Computed values

* tantalum diboride (P6/mmm, No. 191), vacancy-mediated migration of cadmium, replacing tantalum, with a tantalum-site vacancy as its partner: PBEsol on r²SCAN geometries (remark: the same calculation in r2SCAN missed its lab check; a structure wasn't relaxed in its final electronic state) Q at fixed vacancy concentration 6.21 eV
* bilayer of GaSe-type GaInS2 (S-Ga-In-S from the bottom) on ZrS2 in AbC BaaB stacking, site letters run upward, cations lowercase and anions uppercase, layers constrained to equal in-plane lattice constants: rev-vdW-DF2 with spin-orbit coupling (remark: not checked against measurements) E_VBM − E_vac (top-side vacuum, k at 0.21 of Γ→K) -6.697 eV, layer-resolved VBM weight (layer 1, numbered bottom to top) 16 %, layer-resolved VBM weight (layer 2, numbered bottom to top) 84 %, conduction band minimum at M relative to the top vacuum level -5.855 eV, layer-projected weight of the conduction band minimum (CBM) on layer 1 from the bottom 99 %, layer-projected weight of the conduction band minimum (CBM) on layer 2 from the bottom 1 %
* supported cluster of 5 tantalum atoms on bare β-Si3N4(0001), lowest-lying isomer found, unreacted with the support: r²SCAN+rVV10 (remark: this method missed its lab check; an atom lies within the surface; the intact adatom is only metastable; rests on an intact structure that is metastable against reacting with the surface; the surface is metastable, as it has a lower form; the flat form isn't level) detachment energy of one atom to an isolated adatom -1.42 eV
* elementary step MoOCl4* → MoCl4* + O* on CO-covered Mo(321) with 7.2 preadsorbed CO per nm², 1.11 nm² surface supercell: r²SCAN+rVV10//rev-vdW-DF2 (remark: the same calculation in rev-vdW-DF2 missed its lab check on clean surfaces' barriers; the saddle has no imaginary mode on a rigid slab; the layer rearranges into a higher form than its reference, and a lower one may exist; the clean surface's value is doubtful; further bonds break past the saddle) ΔΔE_TS (covered − clean, each vs. gas phase) 2.64 eV
* rock-salt TaC (Fm-3m), Zr on Ta's site next to a vacancy of Ta, in the lowest form on its migration path: RPBE (remark: a rival form or path lies close; not checked against measurements) trace of the relaxation volume tensor 0.5 Å3
* gallium(III) nitride, aluminum incorporated on the gallium sublattice, charge 0, C3v symmetry, local vibrational mode: the 2nd highest of 2, in a phonon gap: DFT-r2SCAN proportion of the vibrational mode's kinetic energy localised on the aluminum of the defect 0.48, mode kinetic energy fraction on N at 1.90 Å from the defect's Al 0.08, normalised kinetic energy distribution (KED) weight of the Ga atom contributing more to the mode out of 2 nearby 0.07, fractional contribution of a nearby gallium atom to the kinetic energy of the mode (lesser of 2 such contributions) 0.07, mode kinetic energy fraction on N at 1.89 Å from the defect's Al 0.02, tilt of the defect Al atom's oscillation direction away from the c-axis 3 °
* hydroxylated m-ZrO2(-111) with 4.5 bridging OH/nm², band of the O-H stretch of OH bonded to two Zr (one mode per cell) at the reacting site after the step O-H* + HfCl4 → O-HfCl3* + HCl, 1.3 nm² supercell: DFT-PBEsol (remark: not checked against measurements; the product may have lower forms; rough, from few k-points) sum of the two in-plane components of the infrared intensity per cell 170 km/mol
* bare Ta(110), C atom (in C4F2; bonded to F and 2 C, and to Ta of the surface) of reacted hexafluorobutadiene (split into 4 × F (on Ta) and C4F2 (on Ta)), coverage 0.81 per nm²: RPBE ΔSCF on r²SCAN+rVV10 geometries (remark: not checked against measurements; other products may be lower) core-level C 1s binding-energy shift (relative to C bonded to 2 C and F in gaseous C4F6, after adding the adsorbate-free surface's work function) -3.26 eV
* oxidation of the Si-Si bond in the silicon cluster model SiHF2-SiH3 by H2SO5 in aqueous solution, stepwise oxidation mechanism, with 3 additional explicit waters, etchant as a preformed complex at 1 M: r²SCAN-D4/SMD//B3LYP-D4 (remark: this method missed its lab check; in ωB97M-V/SMD it lies below a neighboring minimum, so is no barrier from that side) free energy of TS1 (Si–O formation with H transfer) relative to the isolated reactants at 25 °C 35.2 kJ/mol
* AlSb:Te (F-43m, N_Te = 2.7×10²⁰ cm⁻³, 1.56% of Sb sites), neutral dopants in a periodic supercell, lattice constants fixed at the undoped r2SCAN+rVV10 values, without SOC: DFT-r2SCAN (remark: the same calculation in HSE06 missed its lab check) calculated Δ(E_C − E_V) on doping for the host-like band edges -0.009 eV
* CuAu-I ordered InGaAs2 (P-4m2, No. 115), antimony incorporated on the gallium sublattice, N↑ − N↓ equivalent to 0 μB at q = +2 and 1 μB at q = +1: HSE06 + one-dimensional multiphonon theory (remark: such values missed their lab check badly, and real capture can be far faster) electron capture cross-section σ_n at room temperature via direct multiphonon emission, defect charge q = +2 before capture 2.4e-13 cm², electron capture cross-section σ_n at 150 K via direct multiphonon emission, defect charge q = +2 before capture 5.3e-13 cm², electron capture cross-section σ_n at 450 K via direct multiphonon emission, defect charge q = +2 before capture 1.5e-13 cm², direct multiphonon electron capture coefficient at room temperature for the defect in charge state +2 1.5e-05 cm³/s, local Arrhenius activation energy of the electron-capture cross-section σ_n at about 300 K, trap charge +2 before capture -0.03 eV
* the gas-phase ligand exchange NbF5 + In(CH3)3 → Nb(CH3)F4 + In(CH3)2F: PBE0-D3(BJ)//ωB97X-D3(BJ) (remark: not checked against measurements) ΔH_TS (298 K, singlet, step 2 of 2, vs. separated reactants) -40.7 kJ/mol
* clean TiO2 anatase (101), ordered monolayer of the thiol C6HF5S (R-SH → RS* + H*, R = pentafluorophenyl, H* on a surface anion), 2.07 molecules/nm², 2 per cell: r²SCAN+rVV10 on rev-vdW-DF2 geometries (remark: not checked against measurements) reaction energy per molecule relative to the uncoated surface and gas-phase molecules (negative = favorable) -1.25 eV
* GaN with dual cation substitution by Ca (8.33%) and Hf (8.33%) in the layered-hexagonal (h-BN-type) phase, layers held planar, film constrained in plane to the (0001) net of the wurtzite phase, equibiaxial strain +2%, alloy modeled by one Ga40Ca4Hf4N48 SQS: HSE06 on r²SCAN+rVV10 geometries (remark: not checked against measurements) total energy relative to the wurtzite-structure film 357.8 meV per formula unit
* Bi_Mo defect in a free-standing 2H-MoSe2 monolayer: DFT-HSE06 (remark: the spin is unsure; such sites, shapes and spins missed their lab check) total magnetic moment (spin only) in charge state +1 2 Bohr magnetons
* ruthenium metal (P63/mmc, No. 194), (11-20)[0001] shear loading, all other σ_ij = 0: DFT-r2SCAN (remark: past the first instability in r2SCAN) true (Cauchy) shear stress when sheared by 14% 20.6 GPa, true (Cauchy) shear stress when sheared by 17.5% 21.4 GPa, true (Cauchy) shear stress when sheared by 19.2% 20.9 GPa, true (Cauchy) shear stress when sheared by 21% 19.4 GPa